With r²SCAN with semicore states, we obtain for an In atom (bonded to 5 O at 2.09 to 2.24 Å) in amorphous InGaZnO4 (cooled at 270 K/ps) (defect-free, quenched sample 3) (remark: such values missed their lab check, which had only other elements; a learned potential made the glass) a ¹¹⁵In NMR quadrupolar coupling parameter C_Q of 324 MHz.